DFT results

formula & symmetry & case & functional & remark & E_form [eV] \\
\hline
ordered Ag₃Ga₀.₅Al₀.₅ & No. 123 & neutral silver-on-aluminum antisite defect, 32-atom cell, μ_i = μ_i(pure element) & GGA-PBEsol & - & 0.26 \\
CoPt₂Al₄ & No. 166 & neutral aluminum-on-platinum antisite defect, 28-atom cell, μ_i = μ_i(pure element) & GGA-PBEsol & - & 3.38 \\
CaAg₂Ga₂ & No. 129 & neutral gallium monovacancy (4-fold site), 30-atom cell, μ_i = μ_i(pure element) & GGA-PBEsol & - & 1.09 \\
Cs3Li3As2 & R-3m & neutral Cs vacancy (18-fold site), 32-atom cell, from the pure elements & r2SCAN meta-GGA & - & 1.77 \\
HfZr₂S₄Se₂ & No. 164 & neutral selenium monovacancy, 63-atom cell, μ_i = μ_i(pure element) & rVV10 & doubtful & 2.79 \\
Zr2Ti2CrN5 & R3m & neutral Zr-on-Cr antisite, 40-atom cell, from the pure elements & PET-OMat-S (machine-learned potential) & - & -2.13 \\
Nb₄B₂SnS & No. 187 & neutral sulfur monovacancy, 32-atom cell, μ_i = μ_i(pure element) & PET-OMAD-S (machine-learned potential) & - & 3.31 \\
Ag4Cu & C2/m & neutral N interstitial, 30-atom cell, Cu-rich & r²SCAN-L & doubtful: it includes the strain energy of another functional's geometry & 2.25 \\
ZrTi₃Sb₂P₂ & No. 156 & neutral phosphorus monovacancy (next to 6 Ti), 32-atom cell, μ_i = μ_i(pure element) & PET-MAD-S 1.6 (machine-learned potential) & - & 4.52 \\
TaWSe₄ & No. 51 & neutral selenium monovacancy (next to 2 Ta and 1 W), 24-atom cell, μ_i = μ_i(pure element) & PET-OMAD-S (machine-learned potential) & doubtful: it includes the strain energy of another functional's geometry & 3.35 \\
Na₄AgI₅ & No. 166 & neutral iodine monovacancy (site 2 of 3), 30-atom cell, μ_i = μ_i(pure element) & TM & doubtful: it includes the strain energy of another functional's geometry & 3.92 \\
Sb3AsS6 & - & neutral As-on-Sb antisite (3-fold site) in a sheet, 40-atom cell, from the pure elements & MS-B86bl & doubtful: it includes the strain energy of another functional's geometry & 0.22 \\